{"formula": "intermetallic BaCaAl2", "sg": "C2/m", "xc": "DFT (r2SCAN)", "heat of formation [eV atom⁻¹]": -0.24}
{"formula": "antiperovskite Sm3TlC", "xc": "DFT (r2SCAN)", "heat of formation [eV atom⁻¹]": -0.50}
{"formula": "Magnéli phase tetratitanium heptaoxide", "xc": "r2SCAN0", "heat of formation [eV atom⁻¹]": -3.37, "experiment": "formation enthalpy = -3389.6 kJ/mol, or -3.1937 eV/atom (298 K)"}
{"formula": "K3Na2BiF9", "sg": "P-3m1", "xc": "DFT (r2SCAN)", "heat of formation [eV atom⁻¹]": -2.71}